At the rVV10 level, Sb incorporated on the Se sublattice (Sb_Se) in Se2 Te2 V1 W1 (P-6m2, hexagonal) (1 in 8) shows a substitution energy E_sub of 1.74 eV.
At the GGA-PBEsol level, Bi incorporated on the Ca sublattice (BiCa) in cotunnite-type calcium dihydride (1 in 8) shows a substitution energy E_sub of 4.34 eV.
According to PET-OMat-S (machine-learned potential), Fe incorporated on the Ga sublattice (FeGa) in ordered Ga0.25Al0.75N (P3m1, trigonal) (1 in 4) has a substitution energy E_sub of 2.26 eV.
According to r2SCAN+D3(BJ), Sb incorporated on the W sublattice (SbW) in Nb1 Se4 W1 (P-6m2, hexagonal) (1 in 4) has a substitution energy E_sub of 3.65 eV.
According to GGA-PBEsol, Ga substituting for Al in TaOs2Al (Fm-3m) (1 in 8) has a substitution energy E_sub of 0.90 eV.
At the GGA-PBE level, S incorporated on the Te sublattice (STe) (site 1 of 2) in ordered ZnSe0.5Te0.5 (P2, monoclinic) (1 in 6) (remark: doubtful: it includes the strain energy of another functional's geometry) shows a substitution energy E_sub of -0.38 eV.
According to MACE-MPA-0 (machine-learned potential), Pb substituting for Ga (site 2 of 2) in Ga3AlP4 (Amm2) (1 in 12) has a substitution energy E_sub of 2.07 eV.
According to SCAN, Cu substituting for Zn in MgZnGeO4 (Imma) (1 in 4) (remark: doubtful: it includes the strain energy of another functional's geometry) has a substitution energy E_sub of 2.04 eV.
At the DFT-LDA level, Sb incorporated on the Si sublattice (SbSi) (site 2 of 3) in ordered Sn0.25Si0.75C (P3m1, trigonal) (1 in 12) (remark: doubtful: it includes the strain energy of another functional's geometry) shows a substitution energy E_sub of 4.24 eV.
According to PET-OMat-S (machine-learned potential), Sb incorporated on the Te sublattice (SbTe) in ordered SnSSe0.5Te0.5 (P3m1, trigonal) (under -2% of biaxial strain in the (0001) plane (on the ordered crystal's own axes), 1 in 4) (remark: doubtful: it includes the strain energy of another functional's geometry) has a substitution energy E_sub of -0.08 eV.
According to GGA-PBEsol, C substituting for N (site 2 of 3) in GaAl5N6 (P31m) (1 in 18) has a substitution energy E_sub of 4.89 eV.
At the MACE-MPA-0 (machine-learned potential) level, Te incorporated on the Se sublattice (TeSe) (site 2 of 3) in ordered GeS1.4Se0.6 (P3m1, trigonal) (1 in 12) (remark: doubtful: it includes the strain energy of another functional's geometry) shows a substitution energy E_sub of 0.30 eV.
According to PET-OMat-S (machine-learned potential), P incorporated on the Ge sublattice (PGe) in C1 Ge1 Sn2 (P-4m2, tetragonal) (1 in 8) has a substitution energy E_sub of -0.42 eV.
At the PET-OMat-S (machine-learned potential) level, P substituting for S (next to 3 Mg and 1 Zn) in Mg2CdZnS4 (R3m) (1 in 16) shows a substitution energy E_sub of 2.94 eV.
At the r2SCAN meta-GGA level, Zr incorporated on the Ta sublattice (ZrTa) in N4 Nb2 Ta1 Ti1 (P3m1, trigonal) (1 in 4) shows a substitution energy E_sub of -0.91 eV.
According to SevenNet-l3i5 (machine-learned potential), Cl incorporated on the O sublattice (ClO) in scheelite-type hafnium germanate (1 in 16) has a substitution energy E_sub of 4.23 eV.
At the r2SCAN+D4 level, Ba substituting for La in KLaSiS4 (P21/m) (1 in 4) (remark: doubtful: it includes the strain energy of another functional's geometry) shows a substitution energy E_sub of 2.41 eV.
According to PET-OMat-S+D3(BJ) (machine-learned potential), Mo incorporated on the W sublattice (MoW) in Se1 Te1 W1 (P63mc, hexagonal) (under -1.5% of biaxial strain in the (0001) plane, 1 in 8) has a substitution energy E_sub of -0.51 eV.
At the GGA-PBEsol level, As substituting for Te in wurtzite MgTe (P63mc) (1 in 18) shows a substitution energy E_sub of 2.10 eV.
At the PET-OMAD-S (machine-learned potential) level, In substituting for Zn in VZn3 (Pm-3m) (1 in 24) shows a substitution energy E_sub of 0.40 eV.
At the GGA-PBEsol level, Al incorporated on the Ge sublattice (AlGe) (site 2 of 2) in Ge2 N4 Si1 (P21/m, monoclinic) (1 in 8) shows a substitution energy E_sub of -1.01 eV.
According to r2SCAN+rVV10, P incorporated on the Si sublattice (PSi) (site 1 of 3) in ordered Ge0.25Si0.75 (P-6m2, hexagonal) (1 in 24) (remark: doubtful: it includes the strain energy of another functional's geometry) has a substitution energy E_sub of 0.25 eV.
At the revPBE level, B incorporated on the C sublattice (BC) in C1 Li1 (Immm, orthorhombic) (under -1.5% of biaxial strain in the (100) plane, 1 in 16) (remark: doubtful: it includes the strain energy of another functional's geometry) shows a substitution energy E_sub of 2.63 eV.
According to r2SCAN+D3(BJ), As substituting for Se (site 1 of 3) in In4Se3S (P3m1) (1 in 12) (remark: doubtful: it includes the strain energy of another functional's geometry) has a substitution energy E_sub of 1.78 eV.
According to GGA-PBEsol, C substituting for N in CaGaN (P4/nmm) (1 in 8) has a substitution energy E_sub of 3.46 eV.
At the SevenNet-0 (machine-learned potential) level, In incorporated on the Cd sublattice (InCd) in ordered Cd0.5Zn0.5Se0.5Te0.5 (R3m, rhombohedral) (1 in 7) shows a substitution energy E_sub of 0.13 eV.
According to GGA-PBEsol, Sc incorporated on the Hf sublattice (ScHf) in ordered Zr0.5Hf0.5O2 (P-4m2, tetragonal) (1 in 4) (remark: doubtful) has a substitution energy E_sub of 2.98 eV.
According to GGA-PBE, S incorporated on the Te sublattice (STe) in ordered ZnTe0.25Se0.75 (P-43m, cubic) (1 in 4) has a substitution energy E_sub of -0.80 eV.
According to PBE+D3(BJ), P incorporated on the S sublattice (PS) (site 1 of 4) in Mo1 Nb1 S8 W2 (P-6m2, hexagonal) (1 in 24) has a substitution energy E_sub of 1.88 eV.
According to GGA-PBEsol, Br incorporated on the Te sublattice (BrTe) in maslovite (PtBiTe) (1 in 8) has a substitution energy E_sub of 0.41 eV.
At the r2SCAN+D3(BJ)-ATM level, Sb incorporated on the Ge sublattice (SbGe) (site 3 of 3) in ordered Sn0.5Si2Ge1.5C (Cm, monoclinic) (1 in 9) (remark: doubtful: it includes the strain energy of another functional's geometry) shows a substitution energy E_sub of 1.01 eV.
At the r2SCAN meta-GGA level, Li incorporated on the Ni sublattice (LiNi) (next to 3 Au, 1 Cu, 6 Ni and 4 Sn) in Au1 Cu1 Ni4 Sn2 (R-3m, rhombohedral) (1 in 16) (remark: doubtful: it includes the strain energy of another functional's geometry) shows a substitution energy E_sub of -0.73 eV.